Compound	Space group	System	Method	Remark	Change in zirconium 3d binding energy from its perfect-crystal value [eV]
monoclinic ZrO2	P21/c	Cl on O's site next to N on O's site, charge 0, on the O site with 3 Zr at 2.05 to 2.16 Å and the O site with 4 Zr at 2.15 to 2.27 Å, atom: Zr with 5 O at 2.05 to 2.21 Å, 1 N at 2.12 Å and 1 Cl at 2.44 Å, 2.1 Å from the defect	PBEsol ΔSCF on r2SCAN geometries	such values missed their lab check, which had only other elements	-0.43